{"compound": "monoclinic RbInP", "space_group": "#12", "method": "WC", "volume [Å3/atom]": 28}
{"compound": "rhombohedral Rb3K2AgSb2", "space_group": "#166", "method": "DFT (r2SCAN)", "volume [Å3/atom]": 39}
{"compound": "trigonal Hf2SnS4Se2", "space_group": "#156", "system": "at 0.5 GPa", "method": "MACE-MPA-0+D3(BJ) (machine-learned potential)", "volume [Å3/atom]": 22}
{"compound": "monoclinic C10H10I4N2Pt", "space_group": "#12", "method": "PET-MAD-S 1.6+D3(BJ) (machine-learned potential)", "volume [Å3/atom]": 14}